{"compound": "wurtzite boron phosphide", "system": "(0001) in-plane biaxial strain of +0.5%", "method": "PET-OMat-S (machine-learned potential)", "energy relative to the unstrained cell [meV/atom]": 0.801, "mean in-plane stress, positive in tension [GPa]": 2.169}
{"compound": "tetragonal MgPbO2", "space_group": "No. 129", "system": "+1.6% uniaxial strain parallel to [001]", "method": "DFT-PBEsol", "energy relative to the unstrained cell [meV/atom]": 0.069, "uniaxial stress, positive in tension [GPa]": 0.332}